Simulation summary

clean (0001) surface of cobalt, surface Co atom (bonded to 9 Co, and to Si of the adsorbate; level with the adsorbate-free surface's top heavy atom; one of 2 alike) beside the adsorbed product of the step SiMe3* → SiMe2* + Me* (earlier: SiMe3(NMe2) dissociates at its bond to NMe2), coverage 1.19 per nm² / PBEsol ΔSCF on r2SCAN+rVV10 geometries (remark: its lab check passed, but had no case like this; the product may have lower forms; about the mean of a spin-split line) / binding energy offset of the cobalt 2p3/2 photoemission peak from the substrate's own peak -0.10 eV